transition-state theory on HSE06-D3(BJ)//r²SCAN+rVV10 predicts that the reaction O-[C4H12NSi]* + MoF6 → O-MoF5* + [C4H12NSi]F at a full inhibitor layer of bis(dimethylamino)dimethylsilane (bound by SiMe2(NMe2)2 + H* → SiC4H12N* + C2H7N; 1.8 per nm²), less one molecule per cell, on amorphous Al2O3 surface bearing 7.2 OH groups per nm² (1.11 nm² cell, gas at 10 Pa) (remark: not checked against measurements; from a constrained structure, not a true saddle; one patch of a glass that a learned potential made; other bonds change too; the slab has a lower form; with estimated vibrations) has a log10 of the net rate per site in s⁻¹, ignoring competing reactions (250 °C) of -1.7, a log10 of the net rate per site in s⁻¹, ignoring competing reactions (400 °C) of -1.5 and a log10 of the net rate per site in s⁻¹, ignoring competing reactions (550 °C) of -1.4.
transition-state theory on rev-vdW-DF2//r²SCAN+rVV10 predicts that the reaction [C2H2O2]H* + RuO4 → [C2H2O2]ORuO2(OH)* at a full inhibitor layer of acetic acid (bound by AcOH + OH* → C2H3O2* + H2O; 3.4 per nm²), less one molecule per cell, on amorphous SiO2 surface bearing 4.1 OH groups per nm² (1.45 nm² cell, gas at 10 Pa) (remark: not checked against measurements; one patch of a glass that a learned potential made; the slab has a lower form; with estimated vibrations) has a log10 of the net rate per site in s⁻¹, ignoring competing reactions (150 °C) of -10.6, a log10 of the net rate per site in s⁻¹, ignoring competing reactions (250 °C) of -8.6 and a log10 of the net rate per site in s⁻¹, ignoring competing reactions (350 °C) of -7.3.
transition-state theory on r²SCAN+rVV10 predicts that the reaction N-H* + MoCp2H2 → N-MoH(C5H5)2* + H2 (MoCp2H2 = bis(cyclopentadienyl)dihydridomolybdenum) at a full inhibitor layer of acetylacetone (enol) (bound by Hacac + NH2* → C5H7O2* + NH3; 3.4 per nm²), less one molecule per cell, on a-Si3N4 with 4.3 NH2/nm² and 4.3 NH/nm² (1.16 nm² cell, gas at 10 Pa) (remark: not checked against measurements; a spectator ligand has slipped on or left its metal; an unconfirmed saddle; its edge-sharing tetrahedra may be unusually reactive; one patch of a glass that a learned potential made; the separated products may be too high; the slab has a lower form; with estimated vibrations) has a log10 of the net rate per site in s⁻¹, ignoring competing reactions (150 °C) of -32.7, a log10 of the net rate per site in s⁻¹, ignoring competing reactions (250 °C) of -26.8 and a log10 of the net rate per site in s⁻¹, ignoring competing reactions (350 °C) of -22.7.
transition-state theory on rev-vdW-DF2//r²SCAN+rVV10 predicts that the reaction Mo(CO)6 → Mo(CO)5* + CO* at a full inhibitor layer of butyltrihydroxysilane (bound by Si(nBu)(OH)3 → SiC4H11O3* + ½ H2; 5.4 per nm²), less one molecule per cell, on W(110) (clean surface) (1.48 nm² cell, gas at 10 Pa) (remark: not checked against measurements; from a constrained structure, not a true saddle; other bonds change too; the inhibitors move aside, over an unknown barrier; the product can fall back, so it assumes a further step that takes 1 s; the reference layer relaxed to a lower form; with estimated vibrations) has a log10 of the net rate per site in s⁻¹, ignoring competing reactions (150 °C) of -27.9, a log10 of the net rate per site in s⁻¹, ignoring competing reactions (250 °C) of -25.6 and a log10 of the net rate per site in s⁻¹, ignoring competing reactions (350 °C) of -23.9.
transition-state theory on HSE06-D3(BJ)//r²SCAN+rVV10 predicts that the reaction aniline → aniline* (which only swaps a proton with the surface) on amorphous HfO2 surface bearing 6.7 OH groups per nm² (1.19 nm² cell, gas at 10 Pa) (remark: r2SCAN+rVV10 missed its lab check on sticking probabilities; one patch of a glass that a learned potential made; other bonds change too; the product can fall back, so it assumes a further step that takes 1 s; the saddle may be that of another motion; the step only swaps a proton, and leaves the molecule whole; with estimated vibrations) has a log10 of the net rate per site in s⁻¹, ignoring competing reactions (150 °C) of -0.2, a log10 of the net rate per site in s⁻¹, ignoring competing reactions (250 °C) of 0.1, a log10 of the net rate per site in s⁻¹, ignoring competing reactions (350 °C) of -2.0 and a log10 of the net rate per site in s⁻¹, ignoring competing reactions (450 °C) of -3.7.
transition-state theory on r²SCAN+rVV10 gives the reaction AlMe3 → AlMe2* + Me* (AlMe3 = trimethylaluminium) on Cu2O(100) surface bearing 5.6 bridging OH groups per nm², representing the native oxide of copper (1.43 nm² cell, gas at 10 Pa) (remark: this method missed its lab check on sticking probabilities; the product can fall back, so it assumes a further step that takes 1 s; the saddle covers only part of the step; with estimated vibrations) a log10 of the net rate per site in s⁻¹, ignoring competing reactions (150 °C) of -4.3, a log10 of the net rate per site in s⁻¹, ignoring competing reactions (250 °C) of -4.2, a log10 of the net rate per site in s⁻¹, ignoring competing reactions (350 °C) of -5.7 and a log10 of the net rate per site in s⁻¹, ignoring competing reactions (450 °C) of -6.8.
transition-state theory on optB88-vdW//r²SCAN+rVV10 gives the reaction TiCl4 → TiCl3* + Cl* at a full inhibitor layer of butanethiol (bound by BuSH → C4H9S* + ½ H2; 5.7 per nm²), less one molecule per cell, on Ru(0001) (clean surface) (1.57 nm² cell, gas at 10 Pa) (remark: not checked against measurements; each molecule is taken to wait as the bound ion; from a constrained structure, not a true saddle; the adsorbed precursor is ionized, so this holds only at about one per cell; the inhibitors move aside, over an unknown barrier; the product can fall back, so it assumes a further step that takes 1 s; the top may be a constrained point on the way into the layer; with estimated vibrations) a log10 of the net rate per site in s⁻¹, ignoring competing reactions (150 °C) of -4.5, a log10 of the net rate per site in s⁻¹, ignoring competing reactions (250 °C) of -6.0 and a log10 of the net rate per site in s⁻¹, ignoring competing reactions (350 °C) of -7.0.
transition-state theory on r²SCAN+rVV10 gives the reaction O-H* + Hf(NO3)4 → O-Hf(NO3)3* + HNO3 on amorphous TiO2 surface bearing 4.1 OH groups per nm² (1.46 nm² cell, gas at 10 Pa) (remark: this method missed its lab check on sticking probabilities; one patch of a glass that a learned potential made) a log10 of the net rate per site in s⁻¹, ignoring competing reactions (150 °C) of 0.2, a log10 of the net rate per site in s⁻¹, ignoring competing reactions (250 °C) of 3.5, a log10 of the net rate per site in s⁻¹, ignoring competing reactions (350 °C) of 3.6 and a log10 of the net rate per site in s⁻¹, ignoring competing reactions (450 °C) of 3.3.
transition-state theory on optB88-vdW//r²SCAN+rVV10 gives the reaction [C5H7O2]* + Ru(chd)(CO)3 → [C5H7O2]Ru(chd)(CO)2* + CO (Ru(chd)(CO)3 = tricarbonyl(1,3-cyclohexadiene)ruthenium) at a full inhibitor layer of acetylacetone (enol) (bound by Hacac → C5H7O2* + ½ H2; 3.4 per nm²) on bare TiN(100) (1.78 nm² cell, gas at 10 Pa) (remark: not checked against measurements; a structure isn't fully relaxed; from a constrained structure, not a true saddle; its electronic state is in doubt; the final products' energy is unknown; with estimated vibrations) a log10 of the net rate per site in s⁻¹, ignoring competing reactions (150 °C) of -62.3, a log10 of the net rate per site in s⁻¹, ignoring competing reactions (250 °C) of -51.0 and a log10 of the net rate per site in s⁻¹, ignoring competing reactions (350 °C) of -43.2.
transition-state theory on r²SCAN+rVV10 predicts that the reaction [C4H9S]* + GaMe3 → Me* + [C4H9S]GaMe2 (GaMe3 = trimethylgallium) at a full inhibitor layer of butanethiol (bound by BuSH → C4H9S* + ½ H2; 5.9 per nm²) on bare Mo(110) (1.54 nm² cell, gas at 10 Pa) (remark: not checked against measurements; a higher saddle may lie on the way; from a constrained structure, not a true saddle; other bonds change too; with estimated vibrations) has a log10 of the net rate per site in s⁻¹, ignoring competing reactions (150 °C) of -27.9, a log10 of the net rate per site in s⁻¹, ignoring competing reactions (250 °C) of -22.2 and a log10 of the net rate per site in s⁻¹, ignoring competing reactions (350 °C) of -18.7.
transition-state theory on r²SCAN+rVV10 predicts that the reaction Si-H* + Si3H8 → Si-SiH2(SiH3)* + SiH4 on silicon (100) surface, 2×1 dimer reconstruction, with one hydrogen atom on each dimer atom (1.18 nm² cell, gas at 10 Pa) (remark: this method missed its lab check on sticking probabilities; with estimated vibrations) has a log10 of the net rate per site in s⁻¹, ignoring competing reactions (150 °C) of -22.6, a log10 of the net rate per site in s⁻¹, ignoring competing reactions (250 °C) of -18.5, a log10 of the net rate per site in s⁻¹, ignoring competing reactions (350 °C) of -15.6 and a log10 of the net rate per site in s⁻¹, ignoring competing reactions (450 °C) of -13.6.
transition-state theory on rev-vdW-DF2//r²SCAN+rVV10 predicts that the reaction Hf(NEtMe)4 → C12H31HfN4* + H* (by C-H scission; Hf(NEtMe)4 = tetrakis(ethylmethylamido)hafnium) at a full inhibitor layer of butanethiol (bound by BuSH → C4H9S* + ½ H2; 6.1 per nm²), less one molecule per cell, on Cu(111) (clean surface) (1.48 nm² cell, gas at 10 Pa) (remark: not checked against measurements; a surface atom is drawn up, over an unknown barrier; an unconfirmed saddle; assumes that the H is carried off; with estimated vibrations) has a log10 of the net rate per site in s⁻¹, ignoring competing reactions (150 °C) of -25.3, a log10 of the net rate per site in s⁻¹, ignoring competing reactions (250 °C) of -21.3 and a log10 of the net rate per site in s⁻¹, ignoring competing reactions (350 °C) of -18.5.